{"formula": "trigonal BaMg₂P₂", "sg": "P3̄m1", "xc": "r²SCAN+rVV10", "mean on site force constant (Ba) [N/m]": 74, "mean on site force constant (Mg) [N/m]": 90, "mean on site force constant (P) [N/m]": 110}
{"formula": "rhombohedral BiScF₆", "sg": "R3̄", "xc": "DFT (r2SCAN)", "mean on site force constant (Bi) [N/m]": 224, "mean on site force constant (Sc) [N/m]": 306, "mean on site force constant (F) [N/m]": 88}
{"formula": "YScO2(O2)", "sg": "Cm", "xc": "DFT (r2SCAN)", "mean on site force constant (Y) [N/m]": 284, "mean on site force constant (Sc) [N/m]": 219, "mean on site force constant (O) [N/m]": 207}
{"formula": "tetragonal YMnSi", "sg": "P4/nmm", "xc": "DFT (r2SCAN)", "mean on site force constant (Y) [N/m]": 115, "mean on site force constant (Mn) [N/m]": 120, "mean on site force constant (Si) [N/m]": 128}
{"formula": "Sr2PtSnO6", "sg": "P21/c", "xc": "DFT (r2SCAN)", "mean on site force constant (Sr) [N/m]": 125, "mean on site force constant (Pt) [N/m]": 591, "mean on site force constant (Sn) [N/m]": 399, "mean on site force constant (O) [N/m]": 187}
{"formula": "tetragonal CmTeCl", "sg": "P4/nmm", "xc": "r²SCAN+rVV10", "mean on site force constant (Cm) [N/m]": 92, "mean on site force constant (Te) [N/m]": 86, "mean on site force constant (Cl) [N/m]": 84}
{"formula": "CsCrO3Cl", "sg": "Pnma", "xc": "DFT (r2SCAN)", "mean on site force constant (Cs) [N/m]": 27, "mean on site force constant (Cr) [N/m]": 951, "mean on site force constant (Cl) [N/m]": 95, "mean on site force constant (O) [N/m]": 284}
{"formula": "monoclinic Eu₃(BO₃)₂", "sg": "C2/c", "xc": "DFT (r2SCAN)", "mean on site force constant (Eu) [N/m]": 129, "mean on site force constant (B) [N/m]": 587, "mean on site force constant (O) [N/m]": 277}
{"formula": "monoclinic SnSbBS₄", "sg": "P2₁", "xc": "r²SCAN+rVV10", "mean on site force constant (Sn) [N/m]": 75, "mean on site force constant (Sb) [N/m]": 141, "mean on site force constant (B) [N/m]": 317, "mean on site force constant (S) [N/m]": 156}
{"formula": "CaSn", "sg": "Cmcm", "xc": "DFT (r2SCAN)", "mean on site force constant (Ca) [N/m]": 53, "mean on site force constant (Sn) [N/m]": 81}
{"formula": "MgCd3O4", "sg": "P-43m", "xc": "DFT (r2SCAN)", "mean on site force constant (Mg) [N/m]": 194, "mean on site force constant (Cd) [N/m]": 148, "mean on site force constant (O) [N/m]": 168}
{"formula": "triclinic CrTiO₃", "sg": "P1", "xc": "r²SCAN+U", "mean on site force constant (Cr) [N/m]": 339, "mean on site force constant (Ti) [N/m]": 276, "mean on site force constant (O) [N/m]": 216}
{"formula": "trigonal CaRhF₆", "sg": "P312", "xc": "DFT (r2SCAN)", "mean on site force constant (Ca) [N/m]": 127, "mean on site force constant (Rh) [N/m]": 765, "mean on site force constant (F) [N/m]": 125}
{"formula": "triclinic LaCoN₃", "sg": "P1̄", "xc": "DFT (r2SCAN)", "mean on site force constant (La) [N/m]": 132, "mean on site force constant (Co) [N/m]": 372, "mean on site force constant (N) [N/m]": 433}
{"formula": "KTb2CuS4", "sg": "Cmcm", "xc": "DFT (r2SCAN)", "mean on site force constant (K) [N/m]": 36, "mean on site force constant (Tb) [N/m]": 133, "mean on site force constant (Cu) [N/m]": 63, "mean on site force constant (S) [N/m]": 113}
{"formula": "tau-V₂Co₂₁B₆", "xc": "DFT (r2SCAN)", "mean on site force constant (V) [N/m]": 144, "mean on site force constant (Co) [N/m]": 202, "mean on site force constant (B) [N/m]": 184}